Computed values

Calculations on neutral La_{i} in CaLa3In12 [P4/mmm] (32-atom supercell) with DFT (PBEsol) (remark: doubtful: a label or description may not fit the structure that was computed) yield a density of electronic states g(E) within roughly 0.4 eV on either side of the Fermi level of 0.508 states/eV per atom.